LDA run on BiZnCsBr6 [P312, #149] finished: ΔH_f = -1.26 eV atom⁻¹
r2SCAN run on Cd3ZnTe4 [R3m] finished: ΔH_f = -0.55 eV atom⁻¹
r2SCAN run on Ti2Ru2C3 [C2/m] finished: ΔH_f = -0.41 eV atom⁻¹
MS0 run on Tl2BaAs2 [R-3m, #166] (remark: doubtful: it includes the strain energy of another functional's geometry) finished: ΔH_f = -0.51 eV atom⁻¹